Computed values

## cubic CdPbPt (F$\bar{4}$3m)
r²SCAN results
formation energy from the elements: -0.30 eV atom⁻¹

## hexagonal CaNi$_{5}$ (P6/mmm)
r²SCAN results
formation energy from the elements: -0.08 eV atom⁻¹